Computed values

Ga2Ag2SSe3 (C2) by TM -> volume per atom 23 Å^3/atom
magnesium zinc selenide (MgZn4Se5) (R3m) by PET-MAD-S 1.6 (machine-learned potential) (remark: without LO-TO splitting) -> highest-frequency Γ mode without LO–TO splitting 331 cm-1
SnZrGe2O8 (Imm2) by PBEsol (remark: without LO-TO splitting) -> highest-frequency Γ mode without LO–TO splitting 811 cm-1
GaAl3PSb3 (Pm), on the lattice of GaAl3PAs3 by r2SCAN (remark: doubtful: two programs disagree under PBEsol) -> average nearest-neighbor distance 2.376 Å, average nearest-neighbor distance at the 4-coordinate Sb site 2.497 Å
Cu2Sc2Sr3O5Te2 (I4/mmm) by PBEsol -> lowest Γ-point phonon frequency excluding acoustic modes (imaginary reported as negative) -49.36 cm-1, mean clamped-ion dielectric constant 6.698, directionally averaged long-wavelength refractive index 2.588
lanthanum cobalt iridium germanide (LaCoIrGe2) (I-4m2) by PET-OMat-S (machine-learned potential) -> volume per atom 18 Å^3/atom
lithium radium antimonide (Li4RaSb2) (R-3m), +0.5% isotropic strain within the (0001) plane by r2SCAN (remark: without LO-TO splitting) -> highest-frequency Γ mode without LO–TO splitting 351 cm-1
lithium gallate (LiGaO2) (I-42d) by r2SCAN+D3(BJ) (remark: without LO-TO splitting) -> highest-frequency Γ mode without LO–TO splitting 713 cm-1
Co3FeCa2Si2P2 (C2), -2.4% isotropic strain within the (001) plane by PBEsol -> electronic DOS in a window of about ±0.2 eV centered on the Fermi energy 0.496 states/eV per atom, energy difference ΔE with respect to the unstrained lattice 15.52 meV atom⁻¹, mean in-plane stress σ∥ (positive = tensile) -7.793 GPa
tantalum vanadium carbide (Ta2VC3) (P4/nmm) by r2SCAN -> ρ_calc 11.81 g cm⁻³, average nearest-neighbor distance 2.110 Å, unit cell dimension a 3.099 Å, cell parameter along the c axis 13.14 Å, average nearest-neighbor distance at the 6-coordinate V site 2.161 Å
TiTa7 intermetallic (P4/mmm) by HISS -> calculated band gap 0.0 eV
bismuth aluminum sulfide (Bi3AlS6) (R3m) by rVV10 -> hole conductivity effective mass (directional harmonic mean) 0.550 mₑ
La2NiIr (Cm) by PBEsol -> volume per atom 27 Å^3/atom
LaBrClI (Pm), shear strain of +2.25% between the [100] and [010] directions by SevenNet-l3i5 (machine-learned potential) (remark: without LO-TO splitting) -> highest-frequency Γ mode without LO–TO splitting 195 cm-1
lead germanide (PbGe3) (P-4m2) by PBEsol -> enthalpy of formation 0.2 eV per atom
Sc2GeTe (P63/mmc) by PBEsol -> electronic DOS in a window of about ±0.2 eV centered on the Fermi energy 0.231 states/eV per atom
Cs3KAu4 intermetallic (Pm-3m) by LDA -> enthalpy of formation -0.1 eV per atom
alpha-SnS (Pnma), -1.5% biaxial strain in the (001) plane by LDA (remark: without LO-TO splitting) -> highest-frequency Γ mode without LO–TO splitting 283 cm-1
WGe5C6 (C222), under 3 GPa by PET-OMAD-S (machine-learned potential) -> lowest Γ-point phonon frequency excluding acoustic modes (imaginary reported as negative) 136.6 cm-1
FrRuCl6 (R-3) by PBEsol (remark: not the ground state; doubtful) -> largest on-site spin moment 1.699 μ_B
strontium hafnium oxide (Sr2HfO4) (Pbam), +3% isotropic strain within the (001) plane by N12-SX -> calculated direct gap Eg,dir 5.178 eV
zinc-blende SiGe, biaxially strained by +1.5% in the (111) plane, cell otherwise fixed by HSEsol -> calculated band gap 1.0 eV [measured: Si0.5Ge0.5 (alloy, amorphous): optical gap = 1.45 eV (film, hydrogenated a-Si,Ge:H, about 50 at.% Ge, glow discharge, Tauc plot)]
BiAuOSe (Cmme) by HSE06 (remark: without LO-TO splitting) -> highest-frequency Γ mode without LO–TO splitting 410 cm-1
potassium calcium phosphide (KCaP) (P4/nmm) by PBEsol -> εs 16